formula  space group  system  functional  remark  result
MoC  P-6m2, No. 187  molybdenum-site potassium (K(Mo)), chemical potentials bounded by the elemental phases or spontaneous vacancy formation, competing compounds not considered  optB86b-vdW on r²SCAN geometries  not checked against measurements  solution energy (Mo-rich, K from bulk K) 9.79 eV; solution energy (C-rich, K from bulk K) 9.34 eV
bare RuO2(110) surface  -  etch step *Ru + *OH + HBr(g) → *Ru-Br + H2O(g) (HBr turning OH into H2O; once the site has reacted with 1 HBr), cell area 1.18 nm²  r²SCAN+rVV10  r2SCAN+rVV10's magnetism here may be an artefact  zero-point correction to the reaction energy (from the separated reactants to the separated products) 0.04 eV